Simulation summary

1. ordered AlAs0.4Sb0.6 [#44]: PBEsol harmonic mean of the directional hole effective masses 0.298 m0, Hill-averaged shear modulus GH 32.45 GPa, aggregate Young's modulus Y (VRH) 82.41 GPa, Voigt-Reuss-Hill Poisson ratio ν_VRH 0.270, calculated Vickers hardness (empirical relation) 4.900 GPa
2. Ga2Se3S2 [#8]: HSE06+D3(BJ) harmonic mean of the directional hole effective masses 0.320 m0, maximum phonon frequency at Γ (simulation cell) 360.4 1/cm
3. YScAl2N4 [#10]: mBEEF harmonic mean of the directional hole effective masses 0.475 m0
4. ordered NaAgCl1.5Br0.5 [#123]: AM05 harmonic mean of the directional hole effective masses 0.569 m0, maximum phonon frequency at Γ (simulation cell) 202.7 1/cm, ΔH_mix relative to Na4Cl3Br (Pm-3m) and Ag4Cl3Br (Pm-3m) 10.07 meV per atom